{"compound": "Sr2IrZn3", "space_group": "No. 69", "method": "r²SCAN", "plasma energy ħω_p [eV]": 3.91, "Fermi velocity vF (rms) [×10⁵ m/s]": 4.81, "interconnect figure of merit ρλ [×10⁻¹⁶ Ω m²]": 17.4, "plasma frequency along the direction where it is lowest [eV]": 2.34, "highest plasma frequency ωp in any direction [eV]": 4.69, "resistivity–mean free path product along the best axis [×10⁻¹⁶ Ω m²]": 12.0}
{"compound": "FeTiO4", "space_group": "No. 119", "method": "r2SCAN+U", "plasma energy ħω_p [eV]": 1.93, "Fermi velocity vF (rms) [×10⁵ m/s]": 5.23, "interconnect figure of merit ρλ [×10⁻¹⁶ Ω m²]": 68.6, "plasma frequency along the direction where it is lowest [eV]": 0.08, "highest plasma frequency ωp in any direction [eV]": 2.37, "resistivity–mean free path product along the best axis [×10⁻¹⁶ Ω m²]": 45.8}
{"compound": "CrFe5Al6", "space_group": "No. 65", "method": "r²SCAN", "plasma energy ħω_p [eV]": 2.78, "Fermi velocity vF (rms) [×10⁵ m/s]": 2.75, "interconnect figure of merit ρλ [×10⁻¹⁶ Ω m²]": 19.3, "plasma frequency along the direction where it is lowest [eV]": 2.60, "highest plasma frequency ωp in any direction [eV]": 2.91, "resistivity–mean free path product along the best axis [×10⁻¹⁶ Ω m²]": 18.2}
{"compound": "Ni3TeSe", "space_group": "No. 11", "method": "r²SCAN", "plasma energy ħω_p [eV]": 2.70, "Fermi velocity vF (rms) [×10⁵ m/s]": 2.80, "interconnect figure of merit ρλ [×10⁻¹⁶ Ω m²]": 20.6, "plasma frequency along the direction where it is lowest [eV]": 2.25, "highest plasma frequency ωp in any direction [eV]": 3.18, "resistivity–mean free path product along the best axis [×10⁻¹⁶ Ω m²]": 14.9}
{"compound": "Mn3NiIr12", "space_group": "No. 123", "method": "r²SCAN", "plasma energy ħω_p [eV]": 4.74, "Fermi velocity vF (rms) [×10⁵ m/s]": 3.50, "interconnect figure of merit ρλ [×10⁻¹⁶ Ω m²]": 8.72, "plasma frequency along the direction where it is lowest [eV]": 4.01, "highest plasma frequency ωp in any direction [eV]": 5.06, "resistivity–mean free path product along the best axis [×10⁻¹⁶ Ω m²]": 7.71}
{"compound": "La2MnPt3Sb4", "space_group": "No. 115", "method": "r²SCAN", "plasma energy ħω_p [eV]": 2.37, "Fermi velocity vF (rms) [×10⁵ m/s]": 3.85, "interconnect figure of merit ρλ [×10⁻¹⁶ Ω m²]": 39.1, "plasma frequency along the direction where it is lowest [eV]": 1.22, "highest plasma frequency ωp in any direction [eV]": 2.77, "resistivity–mean free path product along the best axis [×10⁻¹⁶ Ω m²]": 29.5}
{"compound": "Sr3Ca7Ag4", "space_group": "No. 12", "method": "r²SCAN", "plasma energy ħω_p [eV]": 2.82, "Fermi velocity vF (rms) [×10⁵ m/s]": 3.56, "interconnect figure of merit ρλ [×10⁻¹⁶ Ω m²]": 24.3, "plasma frequency along the direction where it is lowest [eV]": 2.47, "highest plasma frequency ωp in any direction [eV]": 3.18, "resistivity–mean free path product along the best axis [×10⁻¹⁶ Ω m²]": 20.5}
{"compound": "Ca6Ni2Cu", "space_group": "No. 71", "method": "r²SCAN", "plasma energy ħω_p [eV]": 2.44, "Fermi velocity vF (rms) [×10⁵ m/s]": 3.17, "interconnect figure of merit ρλ [×10⁻¹⁶ Ω m²]": 27.7, "plasma frequency along the direction where it is lowest [eV]": 2.37, "highest plasma frequency ωp in any direction [eV]": 2.50, "resistivity–mean free path product along the best axis [×10⁻¹⁶ Ω m²]": 25.7}
{"compound": "Y2Ir3PtSi4", "space_group": "No. 115", "method": "r²SCAN", "plasma energy ħω_p [eV]": 4.08, "Fermi velocity vF (rms) [×10⁵ m/s]": 5.67, "interconnect figure of merit ρλ [×10⁻¹⁶ Ω m²]": 17.1, "plasma frequency along the direction where it is lowest [eV]": 2.41, "highest plasma frequency ωp in any direction [eV]": 4.70, "resistivity–mean free path product along the best axis [×10⁻¹⁶ Ω m²]": 12.9}
{"compound": "CaFe3Ge2", "space_group": "P63/mmc", "method": "r²SCAN", "plasma energy ħω_p [eV]": 4.37, "Fermi velocity vF (rms) [×10⁵ m/s]": 4.43, "interconnect figure of merit ρλ [×10⁻¹⁶ Ω m²]": 14.0, "plasma frequency along the direction where it is lowest [eV]": 3.06, "highest plasma frequency ωp in any direction [eV]": 4.89, "resistivity–mean free path product along the best axis [×10⁻¹⁶ Ω m²]": 11.6}
{"compound": "MnRh3Zn3", "space_group": "R-3m", "method": "r²SCAN", "plasma energy ħω_p [eV]": 4.31, "Fermi velocity vF (rms) [×10⁵ m/s]": 5.46, "interconnect figure of merit ρλ [×10⁻¹⁶ Ω m²]": 15.3, "plasma frequency along the direction where it is lowest [eV]": 3.94, "highest plasma frequency ωp in any direction [eV]": 4.48, "resistivity–mean free path product along the best axis [×10⁻¹⁶ Ω m²]": 14.0}
{"compound": "PdAu2Bi", "space_group": "No. 216", "method": "r²SCAN", "plasma energy ħω_p [eV]": 6.01, "Fermi velocity vF (rms) [×10⁵ m/s]": 10.3, "interconnect figure of merit ρλ [×10⁻¹⁶ Ω m²]": 14.8}
{"compound": "Ti3VAl2", "space_group": "Cmmm", "method": "r²SCAN", "plasma energy ħω_p [eV]": 1.96, "Fermi velocity vF (rms) [×10⁵ m/s]": 1.80, "interconnect figure of merit ρλ [×10⁻¹⁶ Ω m²]": 26.2, "plasma frequency along the direction where it is lowest [eV]": 1.63, "highest plasma frequency ωp in any direction [eV]": 2.20, "resistivity–mean free path product along the best axis [×10⁻¹⁶ Ω m²]": 20.7}
{"compound": "Ca3ZnSc3S8", "space_group": "No. 166", "method": "r²SCAN", "plasma energy ħω_p [eV]": 2.44, "Fermi velocity vF (rms) [×10⁵ m/s]": 4.53, "interconnect figure of merit ρλ [×10⁻¹⁶ Ω m²]": 37.6, "plasma frequency along the direction where it is lowest [eV]": 2.29, "highest plasma frequency ωp in any direction [eV]": 2.51, "resistivity–mean free path product along the best axis [×10⁻¹⁶ Ω m²]": 36.3}
{"compound": "TiPTe", "space_group": "No. 71", "method": "r²SCAN", "plasma energy ħω_p [eV]": 1.16, "Fermi velocity vF (rms) [×10⁵ m/s]": 3.54, "interconnect figure of merit ρλ [×10⁻¹⁶ Ω m²]": 136, "plasma frequency along the direction where it is lowest [eV]": 1.04, "highest plasma frequency ωp in any direction [eV]": 1.30, "resistivity–mean free path product along the best axis [×10⁻¹⁶ Ω m²]": 113}
{"compound": "La6AgIn3", "space_group": "P21/m", "method": "r²SCAN", "plasma energy ħω_p [eV]": 1.51, "Fermi velocity vF (rms) [×10⁵ m/s]": 1.79, "interconnect figure of merit ρλ [×10⁻¹⁶ Ω m²]": 42.2, "plasma frequency along the direction where it is lowest [eV]": 1.49, "highest plasma frequency ωp in any direction [eV]": 1.53, "resistivity–mean free path product along the best axis [×10⁻¹⁶ Ω m²]": 41.2}